unsupported 6-cation-layer (101) slab cleaved from ferroelectric o-ZrO₂ (Pca21), polar c axis, 1 O²⁻ moved from the negative face to the positive face per 1×2 surface supercell of 74 Å² / r2SCAN+rVV10 (remark: not checked against measurements; the k-mesh can miss a band edge) / Eea relative to the bulk conduction-band edge (positively polarised face) 2.47 eV / electron affinity of the P− face measured from the bulk EC 2.19 eV
α-quartz SiO2 (space group P3221), C on Si's site next to N on O's site, charge -1, C1 symmetry, atom: the defect's N, with 1 C and 1 Si as neighbours / DFT-r2SCAN (remark: the structure may be metastable in r2SCAN) / highest local vibrational mode (LVM) frequency with only this atom allowed to move 1227 cm-1 / Einstein wavenumber along the intermediate principal axis (all other atoms fixed) 546 cm-1 / lowest vibrational wavenumber from the single-atom partial Hessian (all other atoms frozen) 402 cm-1
gaseous MoCl(CO)4, name: tetracarbonylchloromolybdenum / B2GP-PLYP-D3(BJ)//ωB97X-D3(BJ) (remark: not checked against measurements; a ground state's spin is unsure) / adiabatic ionization energy (AIE) 8.00 eV
Ca-Si co-doped wurtzite AlN with 4.17% Ca and 4.17% Si on the cation sites, cell and ions relaxed to zero stress, single Al₄₄Ca₂Si₂N₄₈ SQS cell / r2SCAN+rVV10 / vL along c at constant D 10.91 km/s
adsorbed OH on the (111) surface of molybdenum, periodic surface cell of 1.2 square nanometres / rev-vdW-DF2 / work function at an adsorbate density of 0.8 nm⁻² 4.12 eV / Δq_Bader per adsorbate (mean, negative for electron gain) at 0.8 nm⁻² -0.63 e / work function at an adsorbate density of 3.3 nm⁻² 3.95 eV / Δq_Bader per adsorbate (mean, negative for electron gain) at 3.3 nm⁻² -0.60 e / work function at an adsorbate density of 5.8 nm⁻² 3.45 eV / Δq_Bader per adsorbate (mean, negative for electron gain) at 5.8 nm⁻² -0.62 e
polar orthorhombic (Pca21) HfO2 with Ti on 12.5% of the cation sites, (111) film at 0% biaxial strain, one quasi-random Hf28Ti4O64 cell, single domain, axis 1 the long one and 3 along the polarization as counted from fluorite / DFT (LDA) (remark: not checked against measurements) / stiffness tensor element c11 402 GPa / stiffness tensor element c22 411 GPa / stiffness tensor element c33 396 GPa / stiffness tensor element c23 135 GPa / stiffness tensor element c13 119 GPa / stiffness tensor element c12 158 GPa
bare Ru(0001), (cyclopentadienyl)tris(dimethylamido)hafnium adsorbed on a full inhibitor layer of pyridine (bound by pyridine → pyridine*; 2.5 per nm²), less one molecule per cell,, 1.57 nm² cell / rev-vdW-DF2//r2SCAN+rVV10 (remark: not checked against measurements) / adsorption energy for molecular (undissociated) adsorption, negative if favorable -1.65 eV
amorphous indium gallium zinc oxide with an atomic ratio of In:Ga:Zn = 3:1:2, O atom (neighbours Ga at 1.85 Å (which has 4 O), Zn at 1.90 Å (4 O), Zn at 2.00 Å (4 O); 2.37 Å from the defect) at interstitial H (charge 0; as H on metal; nearest metals Zn at 1.9 Å, In at 2.0 Å, Ga at 2.6 Å, In at 2.9 Å and Zn at 3.0 Å) / HSE06 on r2SCAN geometries (remark: a learned potential made the glass; the structure isn't a minimum in HSE06; this form is never the stable one in HSE06) / isotropic component of the ¹⁷O hyperfine tensor -18.1 MHz / smallest-magnitude principal value of the ¹⁷O hyperfine tensor -0.6 MHz / intermediate-magnitude ¹⁷O A-tensor principal component -0.6 MHz / principal ¹⁷O hyperfine coupling constant of largest magnitude -53.0 MHz
H interstitial in an amorphous In-Ga mixed oxide (In:Ga = 2:1 by moles of metal), 180-atom cell, configuration 7 / DFT-r2SCAN (remark: a learned potential made the glass; not checked against measurements; the RPA puts such levels lower in energy) / depth of the (+1/-1) level below the conduction band edge with each charge state at its most stable site and only the hydride counted at -1 -1.34 eV / (+1/-1) charge transition level below the conduction band minimum, between the most stable site of each charge state -1.12 eV
α-quartz germania, V_O, charge +2, atom: O with 3 Ge at 1.87 to 1.93 Å, 1.9 Å from the defect / DFT-r2SCAN / O Bader charge q (ground state) -1.28 e / O Bader charge variation ΔQ with respect to the perfect lattice -0.02 e
cubic AsIn₄P₃ (space group P-43m, cubic), Ge_P, ordered phase of the alloy / r2SCAN+rVV10 with HSE06 band edges (remark: this method missed its lab check) / max. stable charge state q 0.00 e / lowest thermodynamically stable charge state -1 e
reaction [ReO₃(OH)(H₂O)] + H₄SiO₄ ⇌ [ReO₃(H₃SiO₄)(H₂O)₂] in aqueous solution, ligand, in any protonation state: silicate / ωB97M-V/SMD//B3LYP-D4 with 12 explicit outer waters (remark: not checked against measurements, and ωB97M-V/SMD's mean absolute error on binding constants is 1.8 log units; a species may have a lower form) / log10 equilibrium constant (25 °C) -0.8 / standard-state reaction Gibbs free energy (25 °C) 4.8 kJ/mol